DFT results

1. Fe3O2(BO3) [Pbam]: r2SCAN+U c-axis electron effective mass 20 m0
2. K3MoF7 [Cm]: r2SCAN+U effective electron mass at 9° to the a* axis 46 m0
3. HgGaTeCl [P3m1]: r2SCAN+rVV10 ab-plane effective electron mass 0.30 m0, c-axis electron effective mass 0.56 m0
4. LaNpN3 [Pnma]: DFT (r2SCAN) c-axis electron effective mass 1.1 m0, electron effective mass me* along the a direction 1.3 m0, electron mass parallel to the b-axis 1.3 m0
5. calcite-type SrCO3 [R-3c]: DFT (r2SCAN) ab-plane effective electron mass 0.57 m0, c-axis electron effective mass 1.6 m0
6. Na2MgMnCl6 [R3]: r2SCAN+U ab-plane effective electron mass 10 m0
7. Cs4Na2BiP [P-6m2]: r2SCAN+rVV10 ab-plane effective electron mass 0.16 m0, c-axis electron effective mass 0.24 m0
8. NH4Zr2(PO4)3 [R3c]: DFT (r2SCAN) ab-plane effective electron mass 7.3 m0, c-axis electron effective mass 3.8 m0
9. Ba2MnTe3 [Pnma]: r2SCAN+rVV10 electron mass parallel to the b-axis 0.41 m0, electron effective mass me* along the a direction 0.68 m0, c-axis electron effective mass 0.81 m0
10. BiZr3F15 [P-1]: DFT (r2SCAN) electron effective mass at 6° from the b axis 5.8 m0, effective electron mass at 16° to the a direction 16 m0, electron effective mass at 5° from the normal to the ab plane 37 m0
11. CsInSiO4 [Imm2]: DFT (r2SCAN) electron effective mass me* along the a direction 0.49 m0, electron mass parallel to the b-axis 0.51 m0, c-axis electron effective mass 0.52 m0
12. FeSc2PuO8 [Cmmm]: r2SCAN+U electron mass parallel to the b-axis 44 m0, electron effective mass me* along the a direction 46 m0
13. ordered In0.5Ga0.5S [I4/mcm]: DFT (r2SCAN) ab-plane effective electron mass 0.57 m0, c-axis electron effective mass 0.12 m0
14. OsBr6F2 [P21/c]: r2SCAN+rVV10 effective electron mass at 16° to the a* axis 0.90 m0, electron mass parallel to the b-axis 3.1 m0
15. LaBi2IO8 [Cmmm]: DFT (r2SCAN) c-axis electron effective mass 0.58 m0, electron mass parallel to the b-axis 0.73 m0, electron effective mass me* along the a direction 3.1 m0
16. NbMoBr6Cl4 [P1]: r2SCAN+U+rVV10 effective mass mn* for electrons 5° away from [1−10] 1.6 m0, effective mass mn* for electrons 3° away from [110] 5.1 m0
17. tetragonal sodium thiophosphate: DFT (r2SCAN) ab-plane effective electron mass 0.66 m0, c-axis electron effective mass 0.63 m0
18. C26H26O8 [P-1]: r2SCAN+rVV10 electron effective mass me* along the a direction 2.0 m0, effective mass mn* for electrons 4° away from [01−1] 43 m0
19. K4UPu3O12 [Immm]: DFT (r2SCAN) c-axis electron effective mass 2.2 m0, electron effective mass me* along the a direction 2.7 m0, electron mass parallel to the b-axis 3.6 m0
20. AlSbSe3 [Cmc21]: r2SCAN+rVV10 electron mass parallel to the b-axis 0.63 m0, electron effective mass me* along the a direction 0.80 m0, c-axis electron effective mass 4.0 m0
21. SrSc2S4 [Pnma]: DFT (r2SCAN) electron mass parallel to the b-axis 0.36 m0, c-axis electron effective mass 0.97 m0, electron effective mass me* along the a direction 1.5 m0
22. PbIn2Br4 [C2/m]: r2SCAN+rVV10 effective electron mass at 11° to the a* axis 0.15 m0, electron mass parallel to the b-axis 0.22 m0, effective electron mass at 11° to the c direction 0.56 m0
23. C12H8Br2N2O2Ru [Pc]: r2SCAN+rVV10 electron mass parallel to the b-axis 2.2 m0
24. BaGaSb [P3m1]: r2SCAN+rVV10 ab-plane effective electron mass 0.19 m0, c-axis electron effective mass 0.72 m0
25. FrRb2Ga9 [I-4m2]: DFT (r2SCAN) ab-plane effective electron mass 0.42 m0, c-axis electron effective mass 0.41 m0
26. Ba2CeMnS5 [Cmc21]: r2SCAN+rVV10 electron effective mass me* along the a direction 9.9 m0
27. C8H16N4S2 [P-1]: r2SCAN+rVV10 effective electron mass at 3° to the a direction 2.5 m0, effective electron mass at 7° to the c direction 14 m0
28. K3Ca2HgF9 [P-3m1]: DFT (r2SCAN) ab-plane effective electron mass 0.97 m0, c-axis electron effective mass 1.2 m0
29. C12H12NaO12Tb [C2221]: r2SCAN+rVV10 c-axis electron effective mass 1.9 m0, electron effective mass me* along the a direction 3.2 m0
30. SrSiAs2 [I-42d]: r2SCAN+rVV10 ab-plane effective electron mass 0.41 m0, c-axis electron effective mass 0.51 m0
31. RbLiAc2O4 [Cmcm]: DFT (r2SCAN) electron effective mass me* along the a direction 0.39 m0, c-axis electron effective mass 0.46 m0, electron mass parallel to the b-axis 0.58 m0
32. CsInPu2Cl8 [P2/m]: r2SCAN+rVV10 electron mass parallel to the b-axis 32 m0